Computed values

a-InZnO (In:Zn = 1:3), O atom (neighbours Zn at 1.97 Å (which has 4 O), Zn at 2.00 Å (4 O), Zn at 2.02 Å (5 O), In at 2.11 Å (6 O)), melt-quench model no. 1, without defects
functional: LAK ΔSCF on r2SCAN geometries
remark: not checked against measurements; a learned potential made the glass
core-level O 1s binding-energy shift (relative to its element's mean in the defect-free film): 0.07 eV